Calculated properties

BaSrPrSbO6 in F-43m by DFT (PBEsol) (remark: doubtful: the cell and its end members may not have kept one structure) → mixing energy relative to Ba2PrSbO6 and Sr2PrSbO6 in the Fm-3m structure 1.461 meV per atom